DFT results

With r²SCAN+D3(BJ), we obtain for the point defect V_O^{0} (site 4 of 4) in CdSn5O6 (Pmm2) (supercell size: 24 atoms) an avg. 1NN radial relaxation around the defect (+ outward, − inward) of -0.119 Å and a displacement d_max of the most displaced host atom of 0.541 Å.

With DFT-PBE, we obtain for the (11-20) surface of wurtzite InN (P63mc) (5.4 Å film) a surface formation energy of 1.30 J m⁻².

Experiment gives bulk SiC (3C, F-43m) a smallest direct gap of 6.0 eV (298 K). Calculations on the (10-10) face of 2H-silicon carbide (H-terminated 8.0 Å slab) with PBE+D4 yield a computed direct band gap of 3.190 eV.

With DFT (LDA), we obtain for the (010) face of Si3Ge (Imm2) (H-terminated 6.4 Å slab) (remark: doubtful: it includes the strain energy of another functional's geometry) a surface energy γ relative to the bulk crystal and gas-phase H2 of 0.089 J m⁻².